Calculated properties

When Mo on In's site next to Si on In's site in bixbyite In2O3 [Ia-3] (charge +2, spin 1, on the In site with 6 O at a mean 2.19 Å and the In site with 6 O at a mean 2.19 Å, about C1 symmetry, nucleus: In with 6 O at 2.13 to 2.29 Å, 3.34 Å from the atom with the most spin) is calculated with r2SCAN on HSE06 geometries (remark: the isotropic part lacks core polarization), the ¹¹⁵In isotropic hyperfine constant is 164 MHz and the axial hyperfine parameter b for indium-115 (with A∥ = a + 2b) is 2.30 MHz.